Simulation summary

Q: What does DFT (r2SCAN) give for a neutral Pd monovacancy (VPd) (4-fold site) in Ca2Pd3AuGa4 in P-4m2 (supercell of 30 atoms)?
A: The mean outward shift of the defect site's first shell of neighbours is -0.103 Å and the largest shift of a host atom is 0.160 Å.

Q: What does DFT (LDA) give for a neutral Te monovacancy (VTe) in TaW3Se6Te2 in P-6m2 (supercell of 36 atoms)?
A: The density of states within about 0.4 eV of the Fermi level is 0.230 states/eV per atom.

Q: What does HISS give for a Cd substitutional on Al (CdAl) (12-fold site) in Ir5Al6 in C2/m (1 of 18 replaced)?
A: The density of states within about 0.4 eV of the Fermi level is 0.183 states/eV per atom.

Task: estimate the HISS result for a (100) slab of Sc3SiSe (about 15 Å thick, orientation given in the ordered crystal's axes, with iron in place of the outermost scandium) (remark: doubtful: this k-mesh is coarse for a metal).
Answer: work function 4.4 eV

Q: What does DFT (r2SCAN) give for the (010) surface of LaBiO3 in P21/c (6.3 Å film)?
A: The calculated band gap is 3.0 eV.

Task: estimate the DFT (r2SCAN) result for CsRbLiCdF6 in F-43m (remark: doubtful: the cell and its end members may not have kept one structure).
Answer: energy of mixing from Rb2LiCdF6 and Cs2LiCdF6 in the Fm-3m structure 5.158 meV/atom

Task: estimate the DFT-PBEsol result for Ta3Ag2 in I4/mmm.
Answer: elastic constant C33 249.3 GPa, elastic constant C44 89.70 GPa, Poisson's ratio (Hill average) 0.321, longitudinal speed of sound in a polycrystal 4.362 km/s, transverse speed of sound in a polycrystal 2.242 km/s and elastic Debye temperature 289.7 K

Q: What does TASK give for IrAgCu2Al4 in P3m1?
A: The density of states within about 0.4 eV of the Fermi level is 0.205 states/eV per atom.

Q: What does DFT (r2SCAN) give for a neutral Ba vacancy (11-fold site) in Ba6RhSb2 in P31m (27-atom cell, from the pure elements) (remark: doubtful: it includes the strain energy of another functional's geometry)?
A: The formation energy is 0.1 eV.

Q: What does DFT-PBEsol give for a (100) slab of La2Ru2Ga2C (about 13 Å thick, orientation given in the ordered crystal's axes, with silicon in place of the outermost gallium)?
A: The mean distance to the nearest neighbour is 2.276 Å, the height between the outermost atoms is 11.39 Å and the distance from a replaced site to the nearest atom of the rest of the film is 2.357 Å.

Q: What does hybrid DFT (HSE06) give for a (100) film of AuCu2Zn (about 8 Å thick, with Ag for the outermost Au)?
A: The calculated band gap is 0.0 eV.

Task: estimate the DFT (r2SCAN) result for a neutral Sc monovacancy (VSc) in ScHf2NiCu2Al3 in Amm2 (supercell of 36 atoms).
Answer: density of states within about 0.4 eV of the Fermi level 0.598 states/eV per atom

Task: estimate the PBEsol+SOC result for Hf2MnO3 in P-62c.
Answer: net magnetic moment 0.5 μB per atom

Task: estimate the DFT (r2SCAN) result for As substituting for Se in stannite Cu2CdSnSe4 in I-42m (1 in 16).
Answer: calculated gap between filled and empty levels 0.000 eV

Task: estimate the DFT (r2SCAN) result for the (100) monoclinic NaNiO2 surface (film 10.0 angstroms in thickness).
Answer: ionization potential 5.8 eV

Task: estimate the DFT (r2SCAN) result for the (001) WRh2 surface in I4_1/amd (film 5.7 angstroms in thickness).
Answer: work function 4.9 eV